[HSE06 ΔSCF on r2SCAN+rVV10 geometries] dried amorphous SiO2, with strained, exposed Si and 1.4 free OH per nm², N atom (bonded to 2 C, and to Si of the surface) of intact adsorbed 1,2,4-triazole, coverage 0.69 per nm² (remark: not checked against measurements; one small patch, and a learned potential made the glass; the surface is metastable, as it has a lower form): core-level N 1s binding-energy shift (relative to N bonded to 2 C in gaseous triazole) = 2.39 eV
[HSE06 ΔSCF on r2SCAN geometries] InGaZnO4 (space group P2/m), N on O's site next to W on In's site, Ga and Zn ordered in rows, charge +2, on the In site with 6 O at 2.17 to 2.23 Å and the O site with 1 Ga at 1.94 Å and 3 In at 2.21 to 2.23 Å, atom: N with 1 W at 1.80 Å, 1 Ga at 2.05 Å and 2 In at 2.41 to 2.42 Å, part of the defect (remark: such values missed their lab check): ΔE_B(N 1s) relative to N_O (q = -1) = 2.39 eV